Relaxed structures from a DFT study of C on Si's site near the interface of SiO2 on the polar faces of 4H-SiC (model 3)

They can include metastable forms and reference structures, such as a clean host or a free molecule. Learned potentials proposed many of the starting structures, and made any amorphous part.

A periodic cell (C183H16O124Si237), relaxed in HSE06:
560
Lattice="10.6704 11.089 0 -11.524 11.089 0 -0.2774 0.1456 26.3739" pbc="T T T"
C 4.122 4.503 0.614
C 3.269 7.495 0.599
C 3.68 15.578 0.621
C 2.845 18.565 0.583
C -0.971 3.017 0.737
C -5.594 9.639 0.684
C 5.502 9.657 0.688
C -3.497 11.875 0.684
C 7.603 11.885 0.673
C -6.498 12.616 0.706
C 4.595 12.618 0.718
C -1.399 14.102 0.744
C -4.389 14.857 0.681
C 6.697 14.856 0.685
C 0.034 0.055 0.752
C 1.954 2.185 0.752
C 1.152 5.224 0.753
C -1.805 5.97 0.792
C -4.792 6.707 0.774
C 6.309 6.717 0.769
C 0.33 8.176 0.803
C -2.588 8.98 0.819
C 8.508 8.979 0.827
C -8.689 10.411 0.833
C 2.405 10.416 0.846
C -0.394 11.145 0.763
C 1.524 13.273 0.766
C 0.719 16.309 0.758
C -2.233 17.058 0.807
C -0.098 19.261 0.8
Si -7.813 13.844 1.24
Si 0.724 3.501 1.345
Si -2.256 4.245 1.324
Si 2.863 5.747 1.273
Si -6.093 7.937 1.308
Si 5.007 7.949 1.306
Si -6.914 10.884 1.284
Si 4.18 10.89 1.298
Si -1.758 12.354 1.287
Si 9.342 12.357 1.281
Si -4.791 13.118 1.315
Si 6.305 13.119 1.319
Si 3.28 13.839 1.258
Si -2.679 15.333 1.333
Si -5.676 16.076 1.309
Si 5.41 16.07 1.314
Si 2.431 16.827 1.275
Si -0.109 6.458 1.374
Si -3.074 7.205 1.353
Si 2.024 8.664 1.387
Si -0.873 9.447 1.417
Si -3.926 10.18 1.373
Si 7.173 10.188 1.37
Si 0.294 14.587 1.353
Si -0.538 17.546 1.379
Si -3.499 18.296 1.362
Si 1.601 19.745 1.371
Si -1.298 20.537 1.415
Si -9.901 11.634 1.624
Si 1.192 11.636 1.637
C 0.744 3.5 3.235
C -2.247 4.239 3.218
C 2.882 5.734 3.182
C -3.084 7.216 3.236
C -6.093 7.94 3.203
C 5.006 7.945 3.203
C -3.935 10.161 3.244
C 7.164 10.165 3.243
C -6.932 10.888 3.198
C 4.164 10.89 3.209
C -1.799 12.366 3.208
C 9.3 12.366 3.204
C -4.8 13.112 3.203
C 6.298 13.112 3.206
C -7.805 13.853 3.167
C 3.291 13.85 3.18
C 0.316 14.589 3.242
C -2.673 15.327 3.225
C -5.667 16.072 3.198
C 5.426 16.068 3.202
C 2.453 16.82 3.185
C -3.512 18.307 3.243
C -0.101 6.461 3.256
C 2.036 8.669 3.271
C -0.924 9.427 3.292
C -0.528 17.55 3.26
C 1.611 19.755 3.26
C -1.349 20.517 3.29
C -9.912 11.633 3.414
C 1.183 11.633 3.425
Si 2.456 4.004 3.829
Si -3.526 5.476 3.839
Si 4.582 6.219 3.833
Si -5.227 11.388 3.847
Si -3.089 13.599 3.841
Si 8.01 13.6 3.839
Si -6.09 14.347 3.82
Si 5.006 14.345 3.827
Si 2.028 15.092 3.837
Si -3.951 16.566 3.843
Si 4.152 17.305 3.836
Si 0.309 1.795 3.908
Si -0.536 4.737 3.862
Si 1.607 6.946 3.875
Si -1.375 7.697 3.883
Si -4.379 8.432 3.85
Si 6.719 8.436 3.853
Si -7.358 9.17 3.862
Si 3.74 9.171 3.868
Si -2.222 10.653 3.877
Si 8.877 10.654 3.876
Si 5.872 11.388 3.852
Si -8.182 12.139 3.885
Si 2.914 12.138 3.896
Si -0.12 12.883 3.915
Si -0.963 15.827 3.868
Si 1.181 18.035 3.874
Si -1.801 18.788 3.885
Si 0.34 20.976 3.946
Si 0.764 9.887 3.953
C 2.461 4.003 5.732
C -3.522 5.476 5.734
C 4.586 6.219 5.729
C -4.379 8.428 5.742
C 6.719 8.431 5.746
C -5.225 11.384 5.739
C 5.873 11.384 5.744
C -3.089 13.602 5.738
C 8.009 13.602 5.736
C -6.083 14.347 5.718
C 5.014 14.345 5.724
C 2.034 15.091 5.738
C -3.948 16.566 5.737
C 4.157 17.306 5.731
C 0.319 1.789 5.786
C -0.527 4.741 5.754
C 1.61 6.952 5.765
C -1.38 7.696 5.771
C -7.36 9.175 5.756
C 3.738 9.175 5.761
C 0.759 9.901 5.824
C -2.23 10.648 5.766
C 8.867 10.649 5.766
C -8.196 12.136 5.77
C 2.901 12.135 5.779
C -0.108 12.878 5.792
C -0.953 15.831 5.759
C 1.183 18.042 5.766
C -1.806 18.787 5.773
C 0.334 20.991 5.818
Si -4.802 13.112 6.348
Si -5.66 16.074 6.349
Si 5.437 16.073 6.349
Si 0.757 3.516 6.383
Si -2.235 4.244 6.355
Si 2.887 5.722 6.374
Si -0.097 6.466 6.388
Si -3.091 7.201 6.366
Si -6.085 7.937 6.37
Si 5.013 7.937 6.374
Si 2.041 8.669 6.413
Si -0.956 9.416 6.414
Si -3.943 10.149 6.369
Si 7.156 10.151 6.374
Si -6.927 10.895 6.381
Si 4.171 10.894 6.387
Si -9.914 11.643 6.403
Si 1.183 11.643 6.409
Si -1.813 12.374 6.385
Si 9.285 12.374 6.383
Si 6.297 13.111 6.352
Si -7.783 13.865 6.366
Si 3.314 13.864 6.373
Si 0.33 14.604 6.388
Si -2.662 15.333 6.358
Si 2.459 16.811 6.377
Si -0.523 17.556 6.39
Si -3.518 18.291 6.369
Si 1.614 19.76 6.41
Si -1.381 20.506 6.413
C -2.225 4.248 8.236
C -3.084 7.203 8.248
C -4.803 13.108 8.229
C 6.296 13.107 8.234
C -7.789 13.863 8.246
C -2.652 15.338 8.237
C -5.662 16.075 8.234
C 5.435 16.075 8.234
C 0.762 3.515 8.271
C 2.884 5.725 8.264
C -0.089 6.477 8.276
C -6.088 7.933 8.257
C 5.01 7.934 8.262
C 2.037 8.675 8.301
C -0.952 9.42 8.302
C -3.94 10.14 8.254
C 7.158 10.142 8.261
C -6.934 10.892 8.262
C 4.164 10.892 8.268
C -9.918 11.644 8.296
C 1.179 11.644 8.3
C -1.807 12.369 8.258
C 9.291 12.37 8.257
C 3.308 13.862 8.253
C 0.336 14.603 8.275
C 2.456 16.815 8.266
C -0.516 17.566 8.278
C -3.51 18.293 8.25
C 1.609 19.765 8.298
C -1.378 20.511 8.303
Si -3.941 3.753 8.831
Si -4.367 14.842 8.83
Si -0.107 0.06 8.93
Si 2.043 2.284 8.912
Si -0.95 3.003 8.87
Si 4.152 4.489 8.886
Si 1.183 5.241 8.908
Si -1.797 5.98 8.875
Si -4.789 6.713 8.864
Si 6.309 6.713 8.866
Si 3.307 7.436 8.925
Si 0.331 8.197 8.944
Si -2.653 8.915 8.916
Si -5.651 9.657 8.879
Si 5.446 9.658 8.886
Si -8.639 10.404 8.915
Si 2.459 10.402 8.919
Si -0.534 11.147 8.93
Si -3.515 11.871 8.858
Si 7.586 11.872 8.866
Si -6.52 12.626 8.867
Si 4.578 12.626 8.873
Si 1.615 13.372 8.92
Si -1.376 14.093 8.873
Si 3.726 15.579 8.887
Si 0.754 16.33 8.912
Si -2.224 17.069 8.878
Si 2.88 18.529 8.921
Si -0.096 19.287 8.945
Si -3.08 20.005 8.92
C -0.948 2.993 10.747
C -3.936 3.756 10.692
C -4.779 6.716 10.739
C -3.52 11.858 10.727
C 7.585 11.861 10.741
C -6.53 12.625 10.749
C -1.374 14.082 10.749
C -4.361 14.844 10.691
C -5.205 17.804 10.741
C -0.113 0.069 10.842
C 4.144 4.49 10.778
C 1.178 5.245 10.805
C -1.777 5.985 10.757
C 3.298 7.429 10.837
C -2.64 8.905 10.826
C -5.652 9.649 10.761
C 5.444 9.65 10.77
C -8.641 10.41 10.808
C 2.456 10.406 10.812
C -0.54 11.156 10.838
C 4.569 12.625 10.755
C -9.476 13.381 10.816
C 1.62 13.38 10.826
C 3.717 15.58 10.779
C 0.749 16.334 10.809
C -2.205 17.074 10.76
C 2.871 18.525 10.83
C -3.068 19.994 10.83
C 0.339 8.213 10.86
C -0.089 19.303 10.863
Si -2.218 4.249 11.297
Si -5.224 4.988 11.297
Si -4.802 13.111 11.272
Si 6.298 13.113 11.279
Si -2.643 15.337 11.301
Si -5.65 16.074 11.296
Si 0.741 3.519 11.391
Si -3.073 7.159 11.426
Si -6.074 7.92 11.384
Si 5.024 7.918 11.388
Si -3.941 10.138 11.377
Si 7.157 10.14 11.384
Si -6.921 10.891 11.38
Si 4.173 10.893 11.39
Si -9.916 11.657 11.431
Si 1.18 11.651 11.435
Si -1.858 12.384 11.421
Si 9.249 12.388 11.438
Si 0.313 14.608 11.406
Si -3.501 18.248 11.43
Si 2.87 5.696 11.483
Si -0.085 6.483 11.453
Si -9.047 8.704 11.49
Si 2.051 8.697 11.493
Si -0.947 9.439 11.508
Si -7.764 13.871 11.465
Si 3.335 13.87 11.468
Si 2.444 16.795 11.472
Si -0.513 17.571 11.457
Si -1.376 20.53 11.51
C -2.191 4.261 13.115
C -5.242 4.994 13.111
C -4.808 13.09 13.079
C 6.295 13.092 13.087
C -2.614 15.35 13.121
C -5.668 16.079 13.107
C -3.952 10.112 13.249
C 0.705 3.53 13.259
C -3.068 7.11 13.348
C -6.068 7.885 13.257
C 5.029 7.882 13.259
C 7.145 10.117 13.257
C -6.894 10.883 13.258
C 4.192 10.888 13.273
C -9.911 11.698 13.313
C 1.18 11.686 13.316
C -1.914 12.396 13.345
C 0.283 14.617 13.284
C -0.059 6.496 13.367
C -9.016 8.739 13.428
C 2.084 8.726 13.429
C 9.203 12.406 13.389
C -7.73 13.874 13.447
C 3.371 13.878 13.447
C 2.435 16.776 13.43
C -0.489 17.587 13.374
C -3.496 18.199 13.353
C 2.859 5.663 13.46
C -0.94 9.465 13.465
C -1.372 20.559 13.466
Si 0.265 1.83 13.85
Si -4.353 8.354 13.826
Si 6.743 8.356 13.832
Si -5.191 11.426 13.76
Si 5.9 11.428 13.765
Si -0.188 12.894 13.832
Si -3.242 13.75 13.843
Si -2.812 2.669 13.855
Si -0.581 4.768 13.858
Si -3.559 5.272 13.862
Si 4.635 6.137 13.858
Si -8.147 12.112 13.897
Si 2.934 12.118 13.915
Si -5.874 14.395 13.874
Si 5.226 14.398 13.878
Si -1.01 15.86 13.879
Si -3.988 16.357 13.864
Si 4.205 17.233 13.855
Si 1.648 6.999 14.036
Si -1.381 7.688 14
Si -7.236 9.168 13.959
Si 3.859 9.164 13.959
Si -2.316 10.665 13.984
Si 8.78 10.669 14
Si 1.962 15.012 14.033
Si 1.22 18.1 14.028
Si -1.81 18.78 14.002
Si 2.356 3.878 14.056
Si -10.3 10.015 14.05
Si 0.806 10 14.059
C -3.931 3.745 15.089
C -4.36 14.823 15.085
O -4.378 8.247 15.45
O -5.057 11.65 15.374
O 6.025 11.65 15.379
O -0.341 12.974 15.443
O 0.156 2.002 15.479
O -0.873 4.838 15.481
O 4.897 5.94 15.462
H -1.399 7.656 15.481
O 6.72 8.262 15.456
O -8.064 11.893 15.509
O 2.989 11.931 15.537
O -1.315 15.938 15.509
O 4.418 17.02 15.466
H -1.828 18.754 15.484
O -6.856 9.137 15.588
O 4.239 9.137 15.589
O -2.63 10.673 15.618
O 8.46 10.686 15.633
O 1.945 3.513 15.677
O 1.753 7.203 15.674
O -10.145 10.321 15.689
O 1 10.258 15.703
O 1.621 14.736 15.663
O 1.328 18.31 15.664
H -3.925 3.744 16.173
H -4.356 14.818 16.169
C 1.002 2.629 16.355
Si -3.974 11.097 16.438
Si 7.109 11.108 16.446
Si -5.53 8.735 16.474
Si 5.564 8.743 16.48
Si -9.201 11.379 16.524
Si 0.582 13.754 16.507
Si 1.955 11.266 16.587
Si -0.457 4.767 17.031
Si 4.744 6.044 17.056
O -9.869 12.77 17.081
Si -1.013 15.993 17.094
Si 4.274 17.134 17.061
Si 1.882 6.736 17.218
Si 1.421 17.88 17.22
O 0.237 3.315 17.267
O -4.785 9.943 17.257
O 6.304 9.951 17.267
O 1.27 12.552 17.322
O 0.644 5.806 17.492
O 3.209 5.877 17.451
O -5.862 7.521 17.485
O 5.244 7.528 17.493
O -3.59 12.274 17.456
O 7.466 12.296 17.459
O -0.424 14.54 17.498
O 0.157 16.983 17.497
O 2.739 17.008 17.484
O 2.687 10.531 17.81
O -8.56 10.713 17.829
O -5.998 15.942 17.787
O 5.04 15.929 17.793
O -1.641 5.242 18.044
O -2.204 16.6 18.015
O 1.833 7.812 18.423
O 1.373 18.985 18.399
Si -3.903 12.749 18.945
Si 7.153 12.747 18.956
O -4.479 14.255 18.983
O 6.574 14.252 19.015
Si -5.792 15.173 19.189
Si 5.262 15.176 19.204
Si -1.447 6.145 19.411
O -0.576 7.536 19.392
Si 2.546 10.505 19.421
Si -8.569 10.574 19.436
Si -1.912 17.37 19.44
O -1.026 18.744 19.433
O -7.047 14.247 19.619
O 4.008 14.247 19.633
Si 0.896 8.169 19.708
O -4.977 11.767 19.666
O 6.084 11.753 19.673
Si 0.474 19.312 19.722
O -2.939 6.589 19.841
O -7.281 9.65 19.846
O 1.123 9.787 19.812
O -2.516 12.699 19.78
O 8.547 12.672 19.775
O 3.801 9.593 19.913
O -9.955 9.828 19.883
O -3.362 17.777 20.005
O -8.497 12.047 20.115
O 2.606 11.998 20.071
O -5.147 5.218 20.327
O -5.533 16.283 20.329
O -1.125 16.268 20.346
O -5.203 7.877 20.428
O -0.712 5.136 20.451
O 5.848 7.838 20.524
Si -4.309 6.552 20.695
Si 3.391 13.244 20.76
Si -7.671 13.281 20.77
Si -4.761 17.623 20.787
Si -6.322 8.936 20.951
Si 4.75 8.915 21.033
O 0.94 18.678 21.149
O 1.333 7.619 21.18
Si -5.237 11.683 21.272
Si 5.832 11.668 21.282
Si 8.617 12.707 21.382
Si -2.472 12.791 21.386
O -5.522 10.148 21.689
O 5.561 10.14 21.731
O -6.483 12.627 21.655
O 4.581 12.609 21.658
O 2.477 14.112 21.764
O -8.563 14.166 21.773
O -2.125 14.294 21.821
Si -1.176 15.596 21.81
O -1.641 3.084 21.856
Si -0.747 4.415 21.889
O -7.274 8.116 21.959
O 9.666 11.642 21.98
O -1.394 11.781 22.026
O -3.917 12.314 21.966
O 7.157 12.288 21.969
O 2.758 5.709 22.124
O 3.785 8.132 22.052
O 2.386 16.765 22.079
O -3.901 6.432 22.26
Si 2.44 7.285 22.315
Si 2.067 18.345 22.263
O 0.261 15.239 22.42
O -4.422 17.431 22.362
O 0.705 4.095 22.486
Si 1.861 15.332 22.618
Si 2.302 4.253 22.652
O -1.872 16.677 22.769
O -1.487 5.402 22.905
O 8.81 9.546 23.285
O -2.361 9.681 23.281
Si -2.866 6.011 23.416
Si 9.507 10.999 23.445
Si -3.279 17.044 23.426
Si -1.602 11.099 23.467
O 1.64 18.665 23.831
O 2.004 7.623 23.876
O -11.221 11.048 24.118
O -0.135 11.055 24.136
O 2.724 4.19 24.229
O -2.376 7.302 24.236
O 2.246 15.275 24.206
Si -3.011 8.744 24.427
O 8.569 11.835 24.448
O -2.95 18.306 24.356
Si -3.467 19.803 24.448
O -3.533 5.058 24.508
O 6.45 8.696 24.523
O -2.504 11.964 24.483
O -3.703 15.899 24.456
O -4.611 8.583 24.558
O -6.226 15.288 24.616
O -7.1 9.064 24.681
O 3.954 9.134 24.702
O -5.109 11.055 24.672
O 5.903 11.177 24.7
O -4.485 13.477 24.691
O 6.847 13.582 24.668
O 4.786 15.076 24.654
O 4.06 6.428 24.772
O 3.67 17.443 24.77
Si -7.901 7.692 25.042
Si 3.922 4.847 25.123
Si 3.159 7.756 25.062
Si 3.465 15.865 25.122
Si -5.689 9.638 25.208
Si 5.369 9.722 25.205
Si -3.946 12.07 25.207
Si 7.164 12.103 25.191
Si -4.766 14.954 25.2
Si 6.298 14.975 25.208
Si -10.703 11.489 25.572
Si 0.392 11.492 25.587
O 1.361 1.969 25.727
O 0.937 13.059 25.74
O -2.533 9.413 25.81
O 8.563 9.384 25.818
O -9.355 10.557 25.8
O 1.737 10.557 25.813
H -1.213 3.184 26.013
H 0.821 5.362 26.03
H 6.052 6.868 26.048
H -6.766 12.745 25.982
H 4.318 12.747 25.995
H -1.641 14.273 26.021
H 0.387 16.445 26.035
H -2.051 6.138 26.077
H -5.047 6.847 26.054
H 0.054 8.335 26.081
H -2.482 17.222 26.092
H -0.381 19.417 26.077
